We ran GGA-PBE on monoclinic Ag₃CuIn₂Sn₂ [Pm] and found that its volume per atom is 21.4 A^3/atom.

When TiMoIr3Co3 [P-4m2] is calculated with LAK, the N(E) within ~0.2 eV of E_F is 0.520 states/eV per atom.

When monoclinic Mn₂Cu₃ [C2/m] ((001) plane strained biaxially by +3%) is calculated with MACE-MPA-0 (machine-learned potential), the volume per atom is 13.0 A^3/atom.

When monoclinic PdAu₄Cu₃Sn₄ [C2/m] (uniaxial [010] strain of +1.6%) is calculated with PET-OMAD-S (machine-learned potential), the volume per atom is 17.9 A^3/atom.

We ran rigid-ion Morse (force field) on cubic Ba₂ZrTiO₆ [Fm3̄m] (uniaxial [001] strain of +1%) and found that its strain-induced change in total energy is 0.758 meV/atom and its σ_uniaxial (tensile > 0) is 1.743 GPa.

When orthorhombic Ag₁₁CuSn₄ [Pmm2] ((001) plane strained biaxially by +2.4%) is calculated with LDA (remark: doubtful: the k-mesh, or the interpolation on it, may be too coarse), the N(E) within ~0.4 eV of E_F is 0.255 states/eV per atom.

We ran RPBE on A15 Nb₃Pb [Pm3̄n] and found that its N(E) within ~0.2 eV of E_F is 1.388 states/eV per atom.

When rhombohedral InBAsBi [R3m] is calculated with RPBE+D3 (remark: doubtful: it includes the strain energy of another functional's geometry), the heat of formation is 0.27 eV atom⁻¹.